Relaxed structures from a DFT study of Co on Ge's site at the Lomer edge dislocation in Ge (Fd-3m)

They can include metastable forms and reference structures, such as a clean host or a free molecule. Learned potentials proposed many of the starting structures, and made any amorphous part.

The defect in the dipole's cell (CoGe559, charge -1, net moment 1.6 μB), relaxed in r2SCAN:
560
Lattice="19.962 -20.1924 -2.0262 19.9653 20.1924 1.9898 0 0 16.0607" pbc="T T T"
Ge 20.046 -18.037 -0.018
Ge 18.168 -16.551 -0.017
Ge 22.152 -16.592 -0.021
Ge 20.489 -12.273 -0.019
Ge 24.504 -12.274 -0.023
Ge 16.587 -12.211 -0.013
Ge 12.642 -12.106 -0.023
Ge 10.644 -10.766 -0.011
Ge 14.651 -10.781 -0.021
Ge 18.56 -10.793 -0.015
Ge 22.501 -10.825 -0.022
Ge 26.573 -10.848 -0.026
Ge 8.65 -6.775 -0.011
Ge 12.645 -6.774 -0.014
Ge 16.521 -6.612 -0.017
Ge 20.401 -6.495 -0.019
Ge 24.432 -6.453 -0.024
Ge 28.558 -6.305 -0.027
Ge 32.656 -6.303 -0.031
Ge 10.647 -5.477 -0.011
Ge 6.785 -5.267 -0.009
Ge 14.51 -5.266 -0.013
Ge 18.361 -5.063 -0.017
Ge 22.342 -5.035 -0.021
Ge 26.402 -4.952 -0.026
Ge 34.813 -4.951 -0.034
Ge 30.607 -4.767 -0.031
Ge 9.403 -1.311 -0.009
Ge 11.897 -1.31 -0.01
Ge 5.636 -0.823 -0.005
Ge 15.662 -0.822 -0.016
Ge 1.603 -0.746 -0.003
Ge 19.689 -0.75 -0.019
Ge 23.722 -0.693 -0.023
Ge 37.489 -0.689 -0.038
Ge 27.824 -0.526 -0.031
Ge 33.384 -0.527 -0.035
Ge 19.685 -19.445 1.989
Ge 22.336 -15.158 1.987
Ge 18.356 -15.133 1.991
Ge 20.395 -13.7 1.989
Ge 24.428 -13.74 1.984
Ge 16.517 -13.583 1.994
Ge 10.646 -9.429 1.997
Ge 14.658 -9.433 1.988
Ge 18.563 -9.399 1.992
Ge 22.504 -9.371 1.986
Ge 26.574 -9.345 1.981
Ge 30.608 -9.333 1.978
Ge 8.632 -8.106 1.998
Ge 12.658 -8.105 1.994
Ge 16.585 -7.986 1.99
Ge 20.494 -7.922 1.989
Ge 24.506 -7.92 1.983
Ge 28.585 -7.824 1.979
Ge 10.649 -4.175 1.998
Ge 6.873 -3.904 1.999
Ge 14.428 -3.903 1.995
Ge 18.179 -3.646 1.991
Ge 22.16 -3.603 1.985
Ge 26.268 -3.488 1.978
Ge 34.945 -3.485 1.971
Ge 30.605 -3.232 1.977
Ge 8.877 -2.6 1.998
Ge 12.422 -2.601 1.997
Ge 5.193 -2.221 2.002
Ge 16.108 -2.219 1.993
Ge 20.056 -2.156 1.99
Ge 24.072 -2.107 1.986
Ge 37.145 -2.107 1.97
Ge 28.239 -1.955 1.976
Ge 32.972 -1.957 1.972
Ge 8.278 1.971 2.002
Ge 13.021 1.971 1.995
Ge 4.107 2.111 2.006
Ge 17.185 2.112 1.989
Ge 21.198 2.155 1.988
Ge 25.149 2.222 1.987
Ge 36.058 2.223 1.977
Ge 28.837 2.608 1.991
Ge 32.374 2.605 1.992
Ge 10.649 3.241 1.998
Ge 6.305 3.494 2.002
Ge 14.99 3.499 1.994
Ge 19.097 3.606 1.99
Ge 23.075 3.643 1.987
Ge 26.829 3.905 1.979
Ge 34.379 3.907 1.976
Ge 30.606 4.187 2.036
Ge 8.623 7.827 1.999
Ge 12.671 7.828 1.996
Ge 16.75 7.923 1.991
Ge 20.764 7.922 1.986
Ge 24.666 7.981 1.984
Ge 28.614 8.082 1.967
Ge 10.647 9.337 1.997
Ge 14.682 9.348 1.994
Ge 18.752 9.372 1.989
Ge 22.693 9.401 1.985
Ge 26.603 9.408 1.973
Ge 24.74 13.581 1.98
Ge 16.825 13.745 1.992
Ge 20.859 13.701 1.988
Ge 22.9 15.131 1.985
Ge 18.918 15.16 1.989
Ge 20.049 -18.037 3.997
Ge 18.171 -16.551 3.998
Ge 22.154 -16.592 3.994
Ge 20.492 -12.271 3.997
Ge 24.505 -12.273 3.992
Ge 16.588 -12.212 4.002
Ge 12.662 -12.08 4.004
Ge 10.643 -10.764 4.005
Ge 14.665 -10.762 4.003
Ge 18.561 -10.794 4
Ge 22.504 -10.822 3.994
Ge 26.573 -10.847 3.99
Ge 8.649 -6.776 4.007
Ge 12.646 -6.774 4.003
Ge 16.518 -6.617 4.002
Ge 20.401 -6.495 3.996
Ge 24.432 -6.453 3.989
Ge 28.558 -6.307 3.987
Ge 32.656 -6.305 3.983
Ge 10.647 -5.478 4.005
Ge 6.785 -5.266 4.007
Ge 14.511 -5.266 4.003
Ge 18.359 -5.065 4
Ge 22.342 -5.034 3.994
Ge 26.403 -4.953 3.987
Ge 34.813 -4.952 3.979
Ge 30.606 -4.771 3.984
Ge 9.403 -1.312 4.006
Ge 11.897 -1.311 4.005
Ge 5.638 -0.824 4.011
Ge 15.661 -0.824 4
Ge 19.686 -0.752 3.997
Ge 1.607 -0.748 4.013
Ge 23.719 -0.696 3.995
Ge 37.493 -0.692 3.979
Ge 27.819 -0.557 3.991
Ge 33.389 -0.555 3.986
Ge 7.868 0.554 4.009
Ge 13.432 0.556 4.003
Ge 3.762 0.693 4.013
Ge 17.534 0.698 3.997
Ge 21.565 0.75 3.996
Ge 25.593 0.824 3.992
Ge 35.617 0.824 3.982
Ge 29.355 1.306 3.99
Ge 31.853 1.306 3.991
Ge 10.648 4.776 4.006
Ge 6.439 4.957 4.01
Ge 14.853 4.96 4.001
Ge 18.912 5.038 3.997
Ge 22.891 5.061 3.994
Ge 26.743 5.266 3.988
Ge 34.47 5.267 3.984
Ge 30.608 5.491 4.021
Ge 8.597 6.309 4.007
Ge 12.697 6.312 4.004
Ge 16.823 6.459 4
Ge 20.853 6.497 3.996
Ge 24.73 6.609 3.991
Ge 28.605 6.776 3.99
Ge 32.608 6.778 3.989
Ge 18.752 10.825 3.997
Ge 22.694 10.795 3.992
Ge 26.599 10.757 3.981
Ge 14.681 10.852 4.001
Ge 24.673 12.206 3.986
Ge 16.75 12.276 3.999
Ge 20.764 12.274 3.995
Ge 12.669 12.37 4.002
Ge 23.085 16.549 3.994
Ge 19.099 16.595 3.997
Ge 21.206 18.037 3.995
Ge 19.685 -19.446 6.003
Ge 22.337 -15.158 6.003
Ge 18.356 -15.133 6.006
Ge 20.395 -13.7 6.004
Ge 24.428 -13.74 6
Ge 16.517 -13.583 6.009
Ge 10.646 -9.429 6.014
Ge 14.657 -9.434 6.019
Ge 18.563 -9.399 6.007
Ge 22.505 -9.37 6.002
Ge 26.574 -9.344 5.998
Ge 30.608 -9.333 5.994
Ge 8.632 -8.105 6.016
Ge 12.658 -8.104 6.013
Ge 16.585 -7.986 6.015
Ge 20.494 -7.921 6.005
Ge 24.507 -7.918 6
Ge 28.584 -7.823 5.996
Ge 10.649 -4.175 6.013
Ge 6.874 -3.905 6.015
Ge 14.427 -3.904 6.012
Ge 18.179 -3.646 6.006
Ge 22.158 -3.605 6.002
Ge 26.264 -3.498 5.998
Ge 34.95 -3.494 5.991
Ge 30.605 -3.24 5.994
Ge 8.877 -2.6 6.013
Ge 12.422 -2.601 6.012
Ge 5.194 -2.221 6.018
Ge 16.107 -2.22 6.008
Ge 20.055 -2.157 6.005
Ge 24.07 -2.111 6.003
Ge 37.147 -2.11 5.986
Ge 28.233 -1.974 5.996
Ge 32.976 -1.974 5.992
Ge 8.278 1.97 6.016
Ge 13.021 1.97 6.01
Ge 4.108 2.111 6.021
Ge 17.184 2.112 6.004
Ge 21.196 2.155 6.003
Ge 25.147 2.22 5.999
Ge 36.061 2.222 5.989
Ge 28.829 2.6 5.993
Ge 32.381 2.598 5.994
Ge 10.649 3.241 6.013
Ge 6.306 3.495 6.017
Ge 14.989 3.499 6.009
Ge 19.095 3.606 6.005
Ge 23.073 3.643 6.001
Ge 26.826 3.905 5.997
Ge 34.382 3.906 5.993
Ge 30.605 4.166 5.995
Ge 8.623 7.827 6.015
Ge 12.67 7.829 6.011
Ge 16.748 7.924 6.007
Ge 20.759 7.925 6.003
Ge 24.663 7.981 5.998
Ge 28.591 8.111 5.996
Ge 10.647 9.338 6.013
Ge 14.68 9.349 6.01
Ge 18.749 9.375 6.006
Ge 22.691 9.401 6
Ge 26.586 9.429 5.998
Ge 24.743 13.576 5.997
Ge 16.825 13.744 6.006
Ge 20.859 13.702 6.003
Ge 22.903 15.128 6
Ge 18.918 15.161 6.004
Ge 20.047 -18.037 8.011
Ge 18.168 -16.551 8.012
Ge 22.152 -16.592 8.009
Ge 20.488 -12.273 8.013
Ge 24.504 -12.273 8.008
Ge 16.586 -12.211 8.015
Ge 12.639 -12.11 8.033
Ge 10.643 -10.766 8.022
Ge 14.649 -10.783 8.028
Ge 18.559 -10.793 8.014
Ge 22.501 -10.824 8.01
Ge 26.572 -10.848 8.006
Ge 8.649 -6.775 8.025
Ge 12.645 -6.773 8.021
Ge 16.521 -6.612 8.02
Ge 20.401 -6.495 8.013
Ge 24.432 -6.453 8.009
Ge 28.558 -6.307 8.005
Ge 32.656 -6.304 8.001
Ge 10.646 -5.477 8.022
Ge 6.785 -5.266 8.023
Ge 14.51 -5.266 8.019
Ge 18.361 -5.062 8.016
Ge 22.342 -5.035 8.011
Ge 26.403 -4.954 8.009
Ge 34.813 -4.951 8.001
Ge 30.607 -4.771 8.004
Ge 9.403 -1.311 8.021
Ge 11.897 -1.31 8.02
Ge 5.638 -0.823 8.026
Ge 15.661 -0.823 8.016
Ge 19.686 -0.751 8.012
Ge 1.607 -0.749 8.028
Ge 23.719 -0.696 8.01
Ge 37.493 -0.692 7.994
Ge 27.819 -0.558 8.002
Ge 33.389 -0.555 7.997
Ge 7.868 0.554 8.024
Ge 13.432 0.556 8.018
Ge 3.762 0.693 8.028
Ge 17.534 0.698 8.012
Ge 21.566 0.75 8.01
Ge 25.593 0.824 8.006
Ge 35.617 0.824 7.996
Ge 29.355 1.305 7.996
Ge 31.853 1.306 7.997
Ge 10.648 4.777 8.021
Ge 6.44 4.957 8.025
Ge 14.853 4.96 8.016
Ge 18.912 5.038 8.012
Ge 22.891 5.061 8.008
Ge 26.742 5.266 8.005
Ge 34.47 5.266 8.001
Ge 30.607 5.49 7.97
Ge 8.597 6.309 8.023
Ge 12.697 6.312 8.019
Ge 16.823 6.459 8.015
Ge 20.853 6.497 8.011
Ge 24.73 6.609 8.006
Ge 28.605 6.776 8.001
Ge 32.608 6.778 7.999
Ge 18.751 10.827 8.014
Ge 22.693 10.797 8.008
Ge 26.598 10.759 8.013
Ge 14.681 10.853 8.018
Ge 24.671 12.208 8.01
Ge 16.748 12.279 8.016
Ge 20.763 12.275 8.01
Ge 12.669 12.371 8.019
Ge 23.087 16.547 8.009
Ge 19.101 16.593 8.013
Ge 21.208 18.034 8.01
Ge 19.679 -19.444 10.019
Ge 22.333 -15.159 10.018
Ge 18.349 -15.135 10.021
Ge 20.391 -13.702 10.02
Ge 24.426 -13.741 10.015
Ge 16.517 -13.58 10.022
Ge 10.646 -9.434 10.032
Ge 14.657 -9.437 10.03
Ge 18.562 -9.4 10.023
Ge 22.504 -9.371 10.018
Ge 26.574 -9.344 10.013
Ge 30.608 -9.333 10.01
Ge 8.633 -8.109 10.031
Ge 12.657 -8.107 10.028
Ge 16.584 -7.988 10.026
Ge 20.493 -7.922 10.02
Ge 24.506 -7.92 10.016
Ge 28.585 -7.824 10.013
Ge 10.649 -4.174 10.029
Ge 6.873 -3.903 10.031
Ge 14.428 -3.902 10.027
Ge 18.181 -3.644 10.023
Ge 22.16 -3.602 10.019
Ge 26.269 -3.49 10.017
Ge 34.945 -3.484 10.011
Ge 30.606 -3.232 10.011
Ge 8.876 -2.598 10.029
Ge 12.422 -2.6 10.028
Ge 5.193 -2.22 10.033
Ge 16.108 -2.219 10.024
Ge 20.057 -2.154 10.021
Ge 24.072 -2.108 10.019
Ge 37.145 -2.106 10.003
Ge 28.238 -1.958 10.016
Ge 32.971 -1.955 10.012
Ge 8.278 1.971 10.031
Ge 13.021 1.971 10.025
Ge 4.107 2.112 10.036
Ge 17.185 2.112 10.02
Ge 21.199 2.155 10.017
Ge 25.149 2.222 10.012
Ge 36.058 2.223 10.002
Ge 28.836 2.607 9.995
Ge 32.373 2.605 9.997
Ge 10.649 3.241 10.028
Ge 6.305 3.495 10.032
Ge 14.99 3.499 10.024
Ge 19.097 3.606 10.021
Ge 23.075 3.643 10.016
Ge 26.828 3.906 10.013
Ge 34.378 3.907 10.01
Ge 30.605 4.186 9.955
Ge 8.623 7.827 10.03
Ge 12.67 7.829 10.027
Ge 16.749 7.923 10.023
Ge 20.762 7.923 10.018
Ge 24.664 7.982 10.013
Ge 28.611 8.085 10.022
Ge 10.646 9.338 10.029
Ge 14.681 9.349 10.026
Ge 18.751 9.373 10.021
Ge 22.692 9.402 10.015
Ge 26.601 9.41 10.021
Ge 24.74 13.581 10.017
Ge 16.825 13.745 10.026
Ge 20.859 13.702 10.02
Ge 22.9 15.132 10.018
Ge 18.918 15.161 10.021
Ge 20.016 -18.033 12.027
Ge 22.135 -16.593 12.025
Ge 18.127 -16.549 12.028
Ge 20.489 -12.273 12.027
Ge 24.504 -12.273 12.023
Ge 16.586 -12.213 12.032
Ge 12.642 -12.122 12.034
Ge 14.645 -10.788 12.033
Ge 18.558 -10.795 12.03
Ge 22.501 -10.824 12.025
Ge 26.573 -10.848 12.021
Ge 8.65 -6.775 12.037
Ge 12.646 -6.773 12.034
Ge 16.521 -6.613 12.032
Ge 20.401 -6.495 12.027
Ge 24.432 -6.453 12.023
Ge 28.558 -6.305 12.02
Ge 32.656 -6.302 12.016
Ge 10.647 -5.477 12.036
Ge 6.786 -5.266 12.038
Ge 14.51 -5.266 12.033
Ge 18.361 -5.063 12.03
Ge 22.342 -5.035 12.026
Ge 26.402 -4.953 12.023
Ge 34.813 -4.951 12.014
Ge 30.606 -4.767 12.019
Ge 9.404 -1.31 12.036
Ge 11.897 -1.309 12.035
Ge 5.637 -0.822 12.042
Ge 15.663 -0.822 12.031
Ge 1.603 -0.745 12.045
Ge 19.69 -0.749 12.029
Ge 23.723 -0.693 12.027
Ge 37.49 -0.688 12.012
Ge 27.824 -0.531 12.023
Ge 33.385 -0.525 12.02
Ge 7.867 0.555 12.039
Ge 13.433 0.556 12.033
Ge 3.76 0.694 12.043
Ge 17.537 0.698 12.027
Ge 21.572 0.75 12.025
Ge 25.598 0.826 12.019
Ge 35.612 0.827 12.009
Ge 29.362 1.341 12.015
Ge 31.846 1.346 12.021
Ge 10.648 4.777 12.036
Ge 6.438 4.957 12.04
Ge 14.855 4.959 12.031
Ge 18.916 5.037 12.028
Ge 22.896 5.058 12.025
Ge 26.743 5.278 12.016
Ge 30.603 5.32 12.041
Ge 34.468 5.277 12.012
Ge 8.596 6.309 12.038
Ge 12.698 6.311 12.034
Ge 16.825 6.458 12.031
Ge 20.857 6.495 12.027
Ge 24.729 6.612 12.019
Ge 28.652 6.726 12.025
Ge 32.558 6.724 12.027
Ge 18.752 10.826 12.029
Ge 22.694 10.795 12.023
Ge 26.599 10.754 12.026
Ge 14.681 10.852 12.033
Ge 24.673 12.205 12.023
Ge 16.75 12.277 12.032
Ge 20.764 12.274 12.026
Ge 12.669 12.371 12.035
Ge 19.099 16.596 12.03
Ge 23.085 16.551 12.026
Ge 21.206 18.038 12.027
Ge 19.679 -19.445 14.035
Ge 22.333 -15.159 14.032
Ge 18.351 -15.135 14.036
Ge 20.392 -13.702 14.033
Ge 24.427 -13.741 14.029
Ge 16.518 -13.58 14.041
Ge 10.646 -9.434 14.039
Ge 14.657 -9.437 14.035
Ge 18.562 -9.4 14.037
Ge 22.504 -9.371 14.032
Ge 26.574 -9.344 14.028
Ge 30.608 -9.333 14.025
Ge 8.634 -8.109 14.043
Ge 12.657 -8.107 14.04
Ge 16.584 -7.988 14.037
Ge 20.493 -7.922 14.035
Ge 24.506 -7.92 14.03
Ge 28.585 -7.823 14.026
Ge 10.649 -4.174 14.043
Ge 6.873 -3.904 14.045
Ge 14.427 -3.903 14.041
Ge 18.18 -3.644 14.036
Ge 22.159 -3.603 14.032
Ge 26.268 -3.488 14.029
Ge 34.945 -3.484 14.021
Ge 30.605 -3.226 14.025
Ge 8.877 -2.599 14.043
Ge 12.422 -2.6 14.043
Ge 5.193 -2.221 14.048
Ge 16.108 -2.22 14.039
Ge 20.057 -2.155 14.035
Ge 24.071 -2.109 14.033
Ge 37.146 -2.108 14.017
Ge 28.233 -1.952 14.028
Ge 32.977 -1.952 14.022
Ge 8.274 1.97 14.047
Ge 13.024 1.97 14.041
Ge 17.197 2.113 14.035
Ge 21.23 2.157 14.033
Ge 25.215 2.226 14.029
Ge 35.993 2.228 14.02
Ge 28.977 2.708 14.019
Ge 32.23 2.713 14.027
Ge 10.649 3.242 14.044
Ge 6.299 3.494 14.048
Ge 14.996 3.498 14.039
Ge 19.115 3.604 14.035
Ge 23.118 3.644 14.032
Ge 26.898 3.932 14.026
Ge 34.312 3.933 14.023
Co 30.602 4.253 14.026
Ge 8.623 7.827 14.045
Ge 12.67 7.829 14.042
Ge 16.749 7.923 14.038
Ge 20.763 7.923 14.033
Ge 24.666 7.979 14.029
Ge 28.611 8.069 14.026
Ge 10.647 9.338 14.044
Ge 14.681 9.349 14.041
Ge 18.752 9.373 14.036
Ge 22.694 9.4 14.031
Ge 26.607 9.403 14.028
Ge 30.608 9.414 14.025
Ge 24.741 13.58 14.029
Ge 16.825 13.745 14.039
Ge 20.859 13.701 14.034
Ge 22.901 15.131 14.032
Ge 18.918 15.16 14.036
Ge 4.095 2.112 14.051
Ge 13.433 0.556 16.049
Ge 17.536 0.698 16.043
Ge 21.57 0.75 16.042
Ge 25.597 0.827 16.041
Ge 35.611 0.826 16.03
Ge 29.363 1.346 16.028
Ge 31.847 1.344 16.03
Ge 14.855 4.959 16.046
Ge 18.917 5.036 16.041
Ge 22.898 5.058 16.038
Ge 26.746 5.277 16.038
Ge 30.614 5.32 16.011
Ge 34.47 5.278 16.034
Ge 12.698 6.311 16.049
Ge 16.826 6.457 16.045
Ge 20.858 6.494 16.039
Ge 24.731 6.611 16.038
Ge 28.656 6.722 16.024
Ge 32.562 6.729 16.025
Ge 18.752 10.826 16.044
Ge 22.695 10.795 16.038
Ge 26.6 10.754 16.031
Ge 14.681 10.852 16.048
Ge 24.674 12.205 16.035
Ge 16.75 12.277 16.045
Ge 20.764 12.274 16.041
Ge 12.669 12.371 16.049
Ge 19.1 16.595 16.044
Ge 23.085 16.55 16.039
Ge 21.206 18.037 16.041
Ge 7.867 0.554 16.055
Ge 3.759 0.693 16.059
Ge 10.648 4.777 16.052
Ge 6.438 4.957 16.055
Ge 8.597 6.309 16.053
